DFT results

DFT (r2SCAN) run on Y2HfP3 [P-3m1, #164], neutral vacant Y site (Va_Y), 24 atoms/cell finished: mean radial displacement of the defect's first coordination shell (positive outward) = 0.002 Å, largest displacement magnitude among host-lattice atoms = 0.069 Å
AM05 run on Pd5Al2 [C2/c], (001) surface, 7.1 Å film (remark: doubtful: it includes the strain energy of another functional's geometry) finished: surface energy σ = 1.86 J/m²